Calculated properties

Crystal & Theory & Remark & Result \\
\hline
a single Al adatom at a B step (with a triangular microfacet) of Re(0001) & transition-state theory on r2SCAN+rVV10 & this method missed its lab check on barriers & Γ$_{hop}$ per path on the terrace at 25 °C 1.6e+08 s⁻¹; Γ$_{hop}$ per path on the terrace at 100 °C 1.2e+09 s⁻¹; Γ$_{hop}$ per path on the terrace at 250 °C 1.2e+10 s⁻¹; Γ$_{hop}$ per path on the terrace at 400 °C 4.4e+10 s⁻¹ \\
single Hf adatom at a square-microfacet (A-type) step on the Os(0001) surface & transition-state theory on PBEsol with r2SCAN+rVV10's prefactor & the same calculation in r2SCAN+rVV10 missed its lab check on barriers & Γ$_{hop}$ per path on the terrace at 25 °C 310000 s⁻¹; Γ$_{hop}$ per path on the terrace at 100 °C 7.3e+06 s⁻¹; Γ$_{hop}$ per path on the terrace at 250 °C 2.6e+08 s⁻¹; Γ$_{hop}$ per path on the terrace at 400 °C 1.9e+09 s⁻¹ \\
a single Ag adatom at an A step (with a square microfacet) of Ir(111) & transition-state theory on r2SCAN+rVV10 & this method missed its lab check on barriers & Γ$_{hop}$ per path on the terrace at 25 °C 1.4e+10 s⁻¹; Γ$_{hop}$ per path on the terrace at 100 °C 3.5e+10 s⁻¹ \\
single Sn adatom at a square-microfacet (A-type) step on the Rh(111) surface & transition-state theory on r2SCAN+rVV10 with PBEsol's prefactor & this method missed its lab check on barriers; the slab's magnetism may be an artefact; only a scale, as the barrier is under 3 kT & Γ$_{hop}$ per path on the terrace at 250 °C 8.7e+10 s⁻¹; Γ$_{hop}$ per path on the terrace at 400 °C 1.6e+11 s⁻¹ \\
one adsorbed magnesium atom at a step with a triangular microfacet (B type) on the (111) surface of palladium & transition-state theory on r2SCAN+rVV10 with PBEsol's prefactor & this method missed its lab check on barriers; the slab's magnetism may be an artefact & Γ$_{hop}$ per path on the terrace at 25 °C 6.3e+10 s⁻¹; Γ$_{hop}$ per path on the terrace at 100 °C 1.4e+11 s⁻¹ \\
one adsorbed zinc atom at a step with a triangular microfacet (B type) on the (111) surface of gold & transition-state theory on PBEsol with r2SCAN+rVV10's prefactor & the same calculation in r2SCAN+rVV10 missed its lab check on barriers & Γ$_{hop}$ per path on the terrace at 25 °C 2e+10 s⁻¹; Γ$_{hop}$ per path on the terrace at 100 °C 4.9e+10 s⁻¹ \\
single Bi adatom at a square-microfacet (A-type) step on the Hf(0001) surface & transition-state theory on RPBE with PBEsol's prefactor & the same calculation in r2SCAN+rVV10 missed its lab check on barriers; the slab's magnetism may be an artefact; only a scale, as the barrier is under 3 kT & Γ$_{hop}$ per path on the terrace at 250 °C 9e+10 s⁻¹; Γ$_{hop}$ per path on the terrace at 400 °C 1.5e+11 s⁻¹ \\
single Al adatom at an A-type step on Al(111) with Ti in every other edge site & transition-state theory on r2SCAN+rVV10 with PBEsol's prefactor & this method missed its lab check on barriers; probably depends on the cell's size; the slab's magnetism may be an artefact; the added element's arrangement is assumed; only a scale, as the barrier is under 3 kT & Γ$_{hop}$ per path on the terrace at 250 °C 4e+11 s⁻¹; Γ$_{hop}$ per path on the terrace at 400 °C 7.7e+11 s⁻¹ \\
a single Pt adatom at a B step (with a triangular microfacet) of Co(0001) & transition-state theory on r2SCAN+rVV10 with RPBE's prefactor & this method missed its lab check on barriers; the adatom is metastable, as it's lower once it enters or rearranges the surface; only a scale, as the barrier is under 3 kT & Γ$_{hop}$ per path on the terrace at 25 °C 2.8e+11 s⁻¹; Γ$_{hop}$ per path on the terrace at 100 °C 4e+11 s⁻¹; Γ$_{hop}$ per path on the terrace at 250 °C 5.9e+11 s⁻¹; Γ$_{hop}$ per path on the terrace at 400 °C 7.4e+11 s⁻¹ \\
stepped Ag(100) surface with a single Rh adatom at a close-packed step & transition-state theory on RPBE with r2SCAN+rVV10's prefactor & the same calculation in r2SCAN+rVV10 missed its lab check on barriers; the adatom is metastable, as it's lower once it enters or rearranges the surface & Γ$_{hop}$ per path on the terrace at 25 °C 0.0024 s⁻¹; Γ$_{hop}$ per path on the terrace at 100 °C 2.7 s⁻¹; Γ$_{hop}$ per path on the terrace at 250 °C 8200 s⁻¹; Γ$_{hop}$ per path on the terrace at 400 °C 700000 s⁻¹ \\
one adsorbed rhodium atom at a step with a triangular microfacet (B type) on the (111) surface of platinum & transition-state theory on r2SCAN+rVV10 with PBEsol's prefactor & this method missed its lab check on barriers; functionals disagree on its spin; the slab's magnetism may be an artefact & Γ$_{hop}$ per path on the terrace at 25 °C 1.1e+09 s⁻¹; Γ$_{hop}$ per path on the terrace at 100 °C 5.3e+09 s⁻¹; Γ$_{hop}$ per path on the terrace at 250 °C 3.1e+10 s⁻¹; Γ$_{hop}$ per path on the terrace at 400 °C 8.3e+10 s⁻¹ \\
isolated magnesium adatom at a B step on Mg(0001) & transition-state theory on RPBE with r2SCAN+rVV10's prefactor & the same calculation in r2SCAN+rVV10 missed its lab check on barriers; only a scale, as the barrier is under 3 kT & Γ$_{hop}$ per path on the terrace at 25 °C 9.7e+11 s⁻¹; Γ$_{hop}$ per path on the terrace at 100 °C 1.1e+12 s⁻¹; Γ$_{hop}$ per path on the terrace at 250 °C 1.2e+12 s⁻¹; Γ$_{hop}$ per path on the terrace at 400 °C 1.3e+12 s⁻¹ \\